{"compound": "Al3 Hf3 Ni2 Rh1", "space_group": "P6̄2m, hexagonal", "method": "MACE-MPA-0 (machine-learned potential)", "ΔHf [eV atom⁻¹]": -0.7}
{"compound": "Br1 F2 I3 Rb2", "space_group": "I4mm, tetragonal", "method": "r²SCAN+D3(BJ)", "hole effective mass mh* harmonically averaged over directions [m₀]": 1.232}
{"compound": "Cs2 S3 Si1", "space_group": "C2/m, monoclinic", "system": "+3% [100] uniaxial strain", "method": "r2SCAN", "energy difference ΔE with respect to the unstrained lattice [meV/atom]": 2.007, "tension-positive uniaxial stress [GPa]": 0.679}
{"compound": "Fe2 Ni1 Pd3 Pt2", "space_group": "Amm2, orthorhombic", "system": "-3% [010] uniaxial strain", "method": "r2SCAN", "mean density of states in a window of roughly ±0.2 eV centred on EF [states/eV per atom]": 0.800, "spin polarisation near the Fermi level [%]": -51.74, "highest spin moment of any atom [μB]": 3.220, "tension-positive uniaxial stress [GPa]": -9.053}
{"compound": "As3 Cs1 Mg2 Zn2", "space_group": "Pmmm, orthorhombic", "method": "r2SCAN", "calculated minimum direct energy gap [eV]": 1.113}
{"compound": "Fe2PdAlC", "space_group": "P4/mmm", "method": "PET-OMat-S (machine-learned potential)", "lowest ω_opt(Γ) (< 0 if imaginary) [1/cm]": 68.53}
{"compound": "Cr1 La1 Ru1 Si2", "space_group": "I4̄m2, tetragonal", "method": "LDA", "magnetic moment [μB per atom]": 0.4}
{"compound": "C5 N4", "space_group": "R3c, rhombohedral", "system": "under 1 GPa", "method": "HSE06+D3", "calculated electronic band gap [eV]": 7.4}
{"compound": "C₆H₁₇SbN₂O₅", "space_group": "P1̄, triclinic", "method": "MACE-MPA-0+D3(BJ) (machine-learned potential)", "lowest ω_opt(Γ) (< 0 if imaginary) [1/cm]": 38.67}
{"compound": "Ba1 Ca1 Cu1 Ge3 Zn4", "space_group": "P4̄m2, tetragonal", "system": "biaxial ε∥ = +1.5%, (001) plane", "method": "PET-OMat-S (machine-learned potential)", "energy difference ΔE with respect to the unstrained lattice [meV/atom]": 1.471, "average of the two in-plane principal stresses (tension taken as positive) [GPa]": 0.752}
{"compound": "Ca1 In2 Ir1", "space_group": "Cmcm, orthorhombic", "method": "OFR2", "cell volume per atom [A^3/atom]": 22}
{"compound": "stannite Cu₂HgSiTe₄", "space_group": "I4̄2m, tetragonal", "system": "under 3 GPa", "method": "PBEsol", "cell volume per atom [A^3/atom]": 26}
{"compound": "Ag2 Ge1 S4 Sr1", "space_group": "Pmn2₁, orthorhombic", "system": "biaxial ε∥ = +1.5%, (100) plane", "method": "PET-OMat-S+D3(BJ) (machine-learned potential)", "remark": "doubtful: it relaxed to a cell whose proportions differ from the given one's by over 8%", "cell volume per atom [A^3/atom]": 24}
{"compound": "Cl8 K1 Pb2 Rb2", "space_group": "P1̄, triclinic", "method": "PET-MAD-S 1.6 (machine-learned potential)", "ΔHf [eV atom⁻¹]": -1.7}
{"compound": "Rh4CuZnGa2", "space_group": "I4mm", "method": "PBEsol", "cell volume per atom [A^3/atom]": 13}
{"compound": "PbTaNO2", "space_group": "P4/mmm", "method": "r2SCAN", "remark": "doubtful", "average electron effective mass [m₀]": 0.48}
{"compound": "scheelite lutetium orthoniobate", "method": "r2SCAN", "remark": "doubtful: two programs disagree under PBEsol", "ΔHf [eV atom⁻¹]": -3.5}
{"compound": "potassium monouranate", "space_group": "I4/mmm, tetragonal", "method": "DD-RSH-CAM", "calculated electronic band gap [eV]": 6.4}
{"compound": "Cd2 Ge1 Se4", "space_group": "I4̄2m, tetragonal", "method": "GLLB-SC", "average electron effective mass [m₀]": 0.19}
{"compound": "La1 Mg2 O6 Ta1", "space_group": "R3̄, rhombohedral", "system": "+1% [112̄0] uniaxial strain", "method": "N12", "remark": "doubtful", "hole effective mass mh* harmonically averaged over directions [m₀]": 3.009}
{"compound": "Mo5 Ni2", "space_group": "C2/m, monoclinic", "system": "under 9 GPa", "method": "r2SCAN", "cell volume per atom [A^3/atom]": 14}
{"compound": "Se6 Ta1 Te2 Ti3", "space_group": "P6̄m2, hexagonal", "system": "lattice fixed to that of TaMo₃Se₆Te₂", "method": "OFR2", "mean density of states in a window of roughly ±0.4 eV centred on EF [states/eV per atom]": 0.530}
{"compound": "thallous nitrite", "space_group": "P3₁21, trigonal", "system": "biaxial ε∥ = -1.2%, (0001) plane", "method": "SG4", "hole effective mass mh* harmonically averaged over directions [m₀]": 1.412, "energy difference ΔE with respect to the unstrained lattice [meV/atom]": 0.810, "average of the two in-plane principal stresses (tension taken as positive) [GPa]": -0.511}
{"compound": "Bi1 Cu2 In1", "space_group": "Pmm2, orthorhombic", "method": "r2SCAN", "lowest ω_opt(Γ) (< 0 if imaginary) [1/cm]": -28.56}
{"compound": "Rh2 Ru1 Sr2", "space_group": "Immm, orthorhombic", "method": "MVS", "mean density of states in a window of roughly ±0.2 eV centred on EF [states/eV per atom]": 0.610, "spin polarisation near the Fermi level [%]": -13.54, "highest spin moment of any atom [μB]": 1.219}
{"compound": "Al4 Ce1 Ga2 Ir1", "space_group": "P4/mmm, tetragonal", "system": "under 1.5 GPa", "method": "r2SCAN", "lattice parameter a [Å]": 4.201, "lattice constant c [Å]": 8.164, "ρ [g/cc]": 6.680, "mean distance to the closest neighbouring atom [Å]": 2.557, "minimum first-shell distance around Ce [Å]": 3.197, "largest Ce–ligand distance in the first coordination shell [Å]": 3.433}
{"compound": "Al1 B2 Lu1 O6", "space_group": "R3̄, rhombohedral", "system": "biaxial ε∥ = +0.8%, (0001) plane", "method": "r2SCAN", "photon energy at which the absorption coefficient reaches 10 μm⁻¹ [eV]": 6.945, "optical reflectivity at a wavelength of 589 nm [%]": 8.184, "real part of the complex refractive index at 589 nm": 1.801, "Im(ñ) at 589 nm": 0.000, "real part of the complex refractive index at 193 nm": 2.179, "Im(ñ) at 193 nm": 0.009}
{"compound": "Pb4 S3", "space_group": "R3̄m, rhombohedral", "method": "HSE06", "ΔHf [eV atom⁻¹]": -0.3}
{"compound": "Ca5 S4 Se1", "space_group": "C2/m, monoclinic", "system": "under +0.75% shear between [001] and [010]", "method": "PBEsol", "calculated minimum direct energy gap [eV]": 2.538}
{"compound": "Hf2 O8 Ti1 Zr1", "space_group": "P4̄2m, tetragonal", "system": "biaxially strained by +1% in the (001) plane, cell otherwise fixed", "method": "r²SCANh", "calculated minimum direct energy gap [eV]": 4.805}
{"compound": "C₆H₂Br₂N₂O", "space_group": "P2₁2₁2₁, orthorhombic", "system": "under 4 GPa", "method": "BLYP+D3(BJ)", "hole effective mass mh* harmonically averaged over directions [m₀]": 4.180}
{"compound": "Co1 Hf4 Zr1", "space_group": "P4/mmm, tetragonal", "system": "-2.4% [001] uniaxial strain", "method": "SevenNet-l3i5 (machine-learned potential)", "energy difference ΔE with respect to the unstrained lattice [meV/atom]": 2.425, "tension-positive uniaxial stress [GPa]": -1.636}